1. O vacancy with added 2 F near the interface of Al2O3 on Al0.25Ga0.75N(0001), 1.1 Å into amorphous Al$_{2}$O$_{3}$ from interface 2 (N face, (000-1), of Al$_{0.25}$Ga$_{0.75}$N): DFT-r2SCAN (remark: one site in one model; a nearby site is lower; a lower state of another sort isn't counted; a lower structure may be missing; not checked against measurements) binding energy (positive if bound) relative to 2 separate atoms of interstitial F 5.2 Å into the amorphous Al2O3 (Fermi level at the VBM of Al0.25Ga0.75N) 3.55 eV